Computed values

[HISS] nitrogen-on-oxygen substitutional defect in InGaZnO4 (amorphous, low density, 4.75 g/cm³), at an O site originally bonded to Ga at 1.84 Å, Ga at 2.02 Å, In at 2.25 Å, Zn at 2.35 Å (remark: a learned potential made the glass; not checked against measurements, and a related check on crystals missed; a single hole may be bound too weakly; one site in one model): correlation energy U including structural relaxation = 0.24 eV
[hybrid DFT (HSE06)] C vacancy near the interface of SiO2 on 4H-SiC(11-20), 3.8 Å into the 4H-SiC from interface 2, at a site bonded to 4 Si (remark: one site in one model; a nearby site is lower; a lower state of another sort isn't counted; includes a wider rearrangement of the stack; this method missed its lab check): U_eff (q = +1) = -0.52 eV, U_eff (q = 0) = 2.07 eV
[hybrid DFT (HSE06)] hole-induced peroxide defect (self-trapped holes, net charge +2) in amorphous In-Ga-Zn oxide of atomic ratio In:Ga:Zn = 3:1:2, on atoms within a few Å of an O site at the top of the valence band, originally bonded to Zn at 1.96 Å, In at 2.05 Å, In at 2.07 Å (remark: a learned potential made the glass; not checked against measurements, and a related check on crystals missed; a single hole may be bound too weakly; one site in one model): correlation energy U including structural relaxation = -0.51 eV
[HSE06 (relaxed in HSE06)] O_i defect in amorphous In-Ga-Zn oxide, cation ratio In:Ga:Zn = 5:1:6, at a site where it rests at charge 0 as a peroxide ion, with O bonded to Zn at 2.04 Å, In at 2.22 Å, and O bonded to In at 2.36 Å, In at 2.44 Å, In at 2.47 Å (remark: a learned potential made the glass; not checked against measurements, and a related check on crystals missed; one site in one model; includes a lasting rearrangement of the glass): correlation energy U including structural relaxation = -0.95 eV
[hybrid DFT (HSE06)] vacant O site near the boundary between non-crystalline Al2O3 and non-crystalline InGaZnO4, 1.6 Å into the amorphous InGaZnO4 from interface 2, at a site bonded to 2 In + 2 Zn (remark: one site in one model; includes a wider rearrangement of the stack; not converged with the cell's size; a lower structure may be missing; this method missed its lab check): U_eff (q = +1) = -1.06 eV
[DFT (r2SCAN)] an O vacancy near the interface of amorphous ZrO2 on amorphous Al2O3, 0.6 Å into the amorphous ZrO2 from interface 2, at a site bonded to 1 Al + 3 Zr (remark: one site in one model; a nearby site is lower; a lower state of another sort isn't counted; a lower structure may be missing; the same calculation in HSE06 missed its lab check): U_eff (q = +1) = 0.03 eV
[hybrid DFT (HSE06)] O vacancy near the interface of SiO2 on Si3N4, 2.6 Å into the amorphous SiO2 from interface 2, at a site bonded to 2 Si (remark: one site in one model; not converged with the cell's size; this method missed its lab check): U_eff (q = +1) = -1.17 eV
[HISS] N_O defect in a-In-Ga-O (In/Ga = 1/5), at an O site originally bonded to Ga at 1.83 Å, Ga at 1.85 Å, In at 2.13 Å (remark: a learned potential made the glass; not checked against measurements, and a related check on crystals missed; a single hole may be bound too weakly; one site in one model): correlation energy U including structural relaxation = 1.16 eV
[hybrid DFT (HSE06)] O_i defect in amorphous In-Ga-Zn oxide, cation ratio In:Ga:Zn = 4:2:3, at a site where it rests at charge 0 as a peroxide ion, with O bonded to Ga at 1.89 Å, Zn at 2.09 Å, and O bonded to Ga at 2.05 Å, Zn at 2.25 Å, In at 2.40 Å (remark: a learned potential made the glass; not checked against measurements, and a related check on crystals missed; a single hole may be bound too weakly; one site in one model): correlation energy U including structural relaxation = -1.50 eV
[HSE06 (relaxed in HSE06)] O_i defect in amorphous In-Ga-Zn oxide, cation ratio In:Ga:Zn = 1:3:6, at a site where it rests at charge 0 as a peroxide ion, with O bonded to Zn at 1.96 Å, Zn at 1.98 Å, and O bonded to Zn at 2.01 Å, Zn at 2.07 Å (remark: a learned potential made the glass; not checked against measurements, and a related check on crystals missed; one site in one model; includes a lasting rearrangement of the glass): correlation energy U including structural relaxation = -0.43 eV
[HISS] O interstitial in amorphous Ga-Zn-O (Ga:Zn = 2:1), at a site where it rests at charge 0 as a peroxide ion, with O bonded to Ga at 2.06 Å, Ga at 2.22 Å, and O bonded to Ga at 1.95 Å, Ga at 2.08 Å (remark: a learned potential made the glass; not checked against measurements, and a related check on crystals missed; a single hole may be bound too weakly; one site in one model): correlation energy U including structural relaxation = -0.45 eV
[HISS] nitrogen vacancy near the interface of (0001)-oriented GaN with Al2O3, 1.5 Å into the GaN from interface 1, the Ga face, (0001), of GaN against Al2O3, at a site bonded to 4 Ga (remark: one site in one model; not converged with the cell's size; the same calculation in HSE06 missed its lab check): U_eff (q = -1) = 1.55 eV, U_eff (q = -2) = -0.37 eV
[DFT (r2SCAN)] a regular Hf atom (as a self-trapping site) near the interface of amorphous HfO2 on amorphous SiO2, 1.7 Å into the amorphous HfO2 from interface 1, at a site bonded to 6 O (remark: one site in one model; the same calculation in HSE06 missed its lab check): U_eff (q = -1) = 0.42 eV
[DFT (r2SCAN)] peroxide state of self-trapped holes (charge +2) in amorphous Ga-Zn oxide with cation ratio Ga:Zn = 5:1, on atoms within a few Å of an O site at the top of the valence band, originally bonded to Ga at 1.86 Å, Zn at 1.96 Å, Zn at 1.97 Å, Ga at 2.14 Å (remark: a learned potential made the glass; not checked against measurements, and a related check on crystals missed; a single hole may be bound too weakly; one site in one model; the holes would rather be in the valence band): correlation energy U including structural relaxation = 0.30 eV
[DFT (r2SCAN)] an O vacancy near the interface of orthorhombic Hf0.5Zr0.5O2(100) on amorphous SiO2, 1.9 Å into the amorphous SiO2 from interface 1, at a site bonded to 2 Si (remark: one site in one model; the defect moves or rebonds away from this site; a nearby site is lower; a lower state of another sort isn't counted; not converged with the cell's size; the same calculation in HSE06 missed its lab check): U_eff (q = +1) = -2.03 eV
[hybrid DFT (HSE06)] O_i defect in amorphous In-Ga-Zn oxide, cation ratio In:Ga:Zn = 2:3:1, at a site where it rests at charge 0 as a peroxide ion, with O bonded to In at 2.13 Å, In at 2.19 Å, and O bonded to Ga at 2.00 Å, Zn at 2.01 Å (remark: a learned potential made the glass; not checked against measurements, and a related check on crystals missed; a single hole may be bound too weakly; one site in one model): correlation energy U including structural relaxation = -1.54 eV